hybrid DFT (HSE06) predicts that melt-quenched amorphous GeS (atomic ratio Ge:S = 30:70) (remark: a learned potential made the glass) has a theoretical E$_{gap}$ (excl. tail states) of 3.21 eV.
DFT (r2SCAN) gives melt-quenched amorphous TaLaO$_x$ (Ta:La = 70:30) (remark: a learned potential made the glass) a static dielectric constant ε$_0$ of 20.7.
DFT (r2SCAN) gives amorphous Ge50Te45S5 (remark: a learned potential made the glass) a static dielectric constant ε$_0$ of 29.8.
r²SCAN+rVV10 predicts that melt-quenched amorphous SiTiYLaO$_x$ (Si:Ti:Y:La = 50:19:17:14) (remark: a learned potential made the glass) has a density ρ of 3.808 g cm⁻³, a tensile modulus of 82.0 GPa, a mean number of nearest neighbours around a cation of 5.15, a mean bond length of 2.021 Å and an E$_{form}$ of -3.30 eV atom⁻¹.
a learned potential gives amorphous Sb22Ge9Ga7S62 a density ρ of 3.576 g cm⁻³, a number of atoms per unit volume of 37.08 atoms/nm³ and a mean coordination number ⟨r⟩ of 2.622.
r²SCAN with HSE06's shift predicts that melt-quenched amorphous Si–Te–Se (6 at.% Si, 44 at.% Te and 50 at.% Se) (remark: a learned potential made the glass) has a refractive index at 1550 nm of 3.847.
r²SCAN+rVV10 predicts that melt-quenched amorphous Ge–Sb–Te–Se (21 at.% Ge, 13 at.% Sb, 26 at.% Te and 40 at.% Se) (remark: a learned potential made the glass) has a density ρ of 4.918 g cm⁻³, a tensile modulus of 17.3 GPa, a mean coordination of 2.57, a mean bond length of 2.555 Å and an E$_{form}$ of -0.105 eV atom⁻¹.
r²SCAN with HSE06's shift gives melt-quenched amorphous HfTaLuO$_x$ (Hf:Ta:Lu = 46:38:16) (remark: a learned potential made the glass) a theoretical E$_g$ (Tauc) of 4.93 eV and a refractive index at 633 nm of 2.086.
r²SCAN with HSE06's shift predicts that amorphous Zn50W20Ge15Mg15 oxide (remark: a learned potential made the glass) has a theoretical E$_g$ (Tauc) of 4.01 eV and a refractive index at 633 nm of 1.934.
r²SCAN+rVV10 gives melt-quenched amorphous ZnGeWInO$_x$ (Zn:Ge:W:In = 44:30:20:6) (remark: a learned potential made the glass) a density ρ of 5.482 g cm⁻³, a tensile modulus of 63.2 GPa, a mean number of nearest neighbours around a cation of 4.51, a mean bond length of 1.902 Å and an E$_{form}$ of -1.84 eV atom⁻¹.
DFT (r2SCAN) predicts that melt-quenched amorphous LaTiSiO$_x$ (La:Ti:Si = 60:35:5) (remark: a learned potential made the glass) has a static dielectric constant ε$_0$ of 24.6.
DFT (r2SCAN) predicts that melt-quenched amorphous Si-O-N (N/(N+O) = 0.18) (remark: a learned potential made the glass) has a static dielectric constant ε$_0$ of 4.60.
DFT (r2SCAN) gives amorphous Fe49Co27B14Al10 (remark: a learned potential made the glass) a density ρ of 7.210 g cm⁻³, a mean coordination of 12.3, a mean bond length of 2.498 Å and an E$_{form}$ of -0.0206 eV atom⁻¹.
DFT (r2SCAN) predicts that melt-quenched amorphous B$_{0.421}$C$_{0.274}$N$_{0.305}$:H (5 at.% H, 2.965 g/cm3) (remark: a learned potential made the glass) has a static dielectric constant ε$_0$ of 9.67.
r²SCAN+rVV10 gives melt-quenched amorphous Sb–Te–S (5 at.% Sb, 56 at.% Te and 39 at.% S) (remark: a learned potential made the glass) a density ρ of 4.682 g cm⁻³, a tensile modulus of 17.1 GPa, a mean coordination of 2.22, a mean bond length of 2.583 Å and an E$_{form}$ of 0.0971 eV atom⁻¹.
r²SCAN with HSE06's shift gives melt-quenched amorphous hafnium titanium oxide (Ti/(Hf+Ti) = 0.39) (remark: a learned potential made the glass) a theoretical E$_g$ (Tauc) of 4.31 eV and a refractive index at 633 nm of 2.224.